| Crystal | Symmetry | Theory | Formation energy [eV per atom] |
|---|---|---|---|
| Sr₆TeSe₅ | C2/m, #12 | r2SCAN+rVV10 | -2.3 |
| La2Cu2Ag | Cmmm | r2SCAN | -0.2 |
| Al₄GaAu₃Sr₂ | P4̄m2, #115 | r2SCAN | -0.6 |
| SnZn₈Mg₃ | P3m1, #156 | r2SCAN | -0.1 |
| CuNiPtS4 | Imma | r2SCAN | -0.5 |
| NpCuLiSe₃ | Cmcm, #63 | r2SCAN | -1.2 |
| Ag₃Mg₂ | C2/m, #12 | r2SCAN | -0.2 |
| AuNi₂Nb₂ | P4/mbm, #127 | r2SCAN | -0.2 |
| Bi₂Sn₃AuSr₃ | P6̄2m, #189 | r2SCAN+rVV10 | -0.7 |
| AlDyGe | Cmcm, #63 | r2SCAN | -0.7 |
| TaNb14Au | P4/mmm | r2SCAN | -0.1 |
| PtLa₂ | C2/m, #12 | r2SCAN | -0.9 |
| AlCe₃C | Pm3̄m, #221 | r2SCAN | -0.3 |
| MnZrGe | Pnma, #62 | r2SCAN | -0.7 |
| Mg₂Sr₃ | P4/mmm, #123 | r2SCAN | 0.0 |
| Ga₃TaZr₄ | I4/mcm, #140 | r2SCAN | -0.6 |
| Nb₂La₂N₃ | C2/m, #12 | r2SCAN | -1.3 |
| KSb4F13 | I4/m | r2SCAN+rVV10 | -2.6 |
| TaCaNaS₄ | P2₁/m, #11 | r2SCAN+rVV10 | -1.5 |
| Sn₄PdIr₃Mg₂ | P4̄m2, #115 | r2SCAN | -0.2 |
| Ga₂Ru₄MgSc | P4/mmm, #123 | r2SCAN | -0.3 |
| Sr2Ag3Sn | Pmc21 | r2SCAN | -0.4 |
| Ca₂Sb₂O₈ | P1̄, #2 | r2SCAN | -2.0 |
| PdNi₁₂Fe₃ | P4/mmm, #123 | r2SCAN | -0.1 |